Simulation summary

Formula	Symmetry	Case	Method	Remark	Result
lithium aluminum selenide	Aem2	-	DFT-r2SCAN	-	median energy of optical excitations 6.631 eV; energy per atom referenced to the I-42d atomic arrangement 52.61 meV per atom
Sr2ZrO2Se2	I4/mmm	on the lattice of Sr2ZrO2S2	DFT-PBEsol	-	median energy of optical excitations 5.719 eV
Ca3In2O6	I4/mmm	at 3 gigapascals	r2SCAN-L	-	median energy of optical excitations 7.360 eV
oxygen	P42/mnm	at 2 gigapascals	sX-LDA	doubtful: the result may have an error that comes from the set-up or the analysis	median energy of optical excitations 19.54 eV
cadmium diarsenide	I4122	-	HSE06+BSE	-	median energy of optical excitations 3.278 eV
rhombohedral Ba2BiSbO6	-	+1% biaxial strain in (0001), no Poisson relaxation	DFT-PBEsol	-	median energy of optical excitations 6.463 eV; strain energy 2.560 meV per atom; average in-plane stress (tensile positive) 2.937 GPa
SrCuSF	P4/nmm	-	MGGAC	-	median energy of optical excitations 7.294 eV
cubic magnesium germanide	-	-	HSE06+BSE	-	median energy of optical excitations 2.820 eV
CdTiCl6	R-3	-	DFT-r2SCAN	-	median energy of optical excitations 5.375 eV
NaCuSe	Cmme	+1% biaxial strain in the (001) plane	HSE06+BSE	-	median energy of optical excitations 4.534 eV
MgSnSSe	P63mc	on the lattice of CdSnSSe	HSE06+BSE	-	median energy of optical excitations 4.173 eV
InNbP2O8	C2/m	at 6 gigapascals	DFT-r2SCAN	-	median energy of optical excitations 5.075 eV